* adsorbed CCHCHCHC on Co(0001): rev-vdW-DF2 shortest bond from adsorbate C to surface Co 1.85 Å, longest C-C bond length within the adsorbate 1.41 Å, C-H bond length within the adsorbate 1.09 Å
* Ir(CH2CHCH2)2(CH2CCH2)* fragmentation step giving Ir(CH2CHCH2)2* + CH2CCH2* on an Ir(111) slab: rev-vdW-DF2 (remark: this method missed its lab check; only an estimate, as no saddle converged; further bonds break past the saddle) activation barrier from the adsorbed reactant 0.05 eV